First-principles data

When KMn15Se15I [Cm, monoclinic] is calculated with HSE06, the net spin moment is 0.00 μB/atom.

We ran r2SCAN on Fe15Pd44C [P4/m] and found that its net spin moment is 1.10 μB/atom.